First-principles data

VRh<sub>2</sub>Cu (#123) was studied in r²SCAN, where its worst-axis ρ<sub>0λ</sub> equals 15.1 ×10⁻¹⁶ Ω m² and its charge-current spin polarization P<sub>j</sub> equals 31 %.
Within r²SCAN, Sr<sub>2</sub>Pd<sub>3</sub>In<sub>5</sub> (#36) is found to have a worst-axis ρ<sub>0λ</sub> of 42.7 ×10⁻¹⁶ Ω m².
Sc<sub>5</sub>MnCo<sub>6</sub> (#71) was studied in r²SCAN, where its worst-axis ρ<sub>0λ</sub> equals 21.1 ×10⁻¹⁶ Ω m² and its charge-current spin polarization P<sub>j</sub> equals 3 %.
Ti<sub>2</sub>MnRh<sub>3</sub> (#65) was studied in r²SCAN, where its worst-axis ρ<sub>0λ</sub> equals 24.2 ×10⁻¹⁶ Ω m² and its charge-current spin polarization P<sub>j</sub> equals -37 %.
Ti4Ta2Ga3C3 (C2/c) was studied in r²SCAN, where its worst-axis ρ<sub>0λ</sub> equals 23.6 ×10⁻¹⁶ Ω m².
Mg<sub>8</sub>Pd<sub>2</sub>Ag (#8) was studied in r²SCAN, where its worst-axis ρ<sub>0λ</sub> equals 16.4 ×10⁻¹⁶ Ω m².
Rh<sub>5</sub>CuZn<sub>4</sub> (#123) was studied in r²SCAN, where its worst-axis ρ<sub>0λ</sub> equals 12.1 ×10⁻¹⁶ Ω m² and its charge-current spin polarization P<sub>j</sub> equals 13 %.
Within r²SCAN, Zr<sub>2</sub>CuSi<sub>2</sub> (#12) is found to have a worst-axis ρ<sub>0λ</sub> of 23.7 ×10⁻¹⁶ Ω m².
Zr4NiAg (P4/mcc) was studied in r²SCAN, where its worst-axis ρ<sub>0λ</sub> equals 22.5 ×10⁻¹⁶ Ω m².
Within r²SCAN, Nd2Mn3Cu9P7 (P-6) is found to have a worst-axis ρ<sub>0λ</sub> of 173 ×10⁻¹⁶ Ω m² and a charge-current spin polarization P<sub>j</sub> of -5 %.
La4YTe5 (I4/m) was studied in r2SCAN+rVV10, where its worst-axis ρ<sub>0λ</sub> equals 17.5 ×10⁻¹⁶ Ω m².
Hf<sub>2</sub>TiIn (#123) was studied in r²SCAN, where its worst-axis ρ<sub>0λ</sub> equals 27.8 ×10⁻¹⁶ Ω m².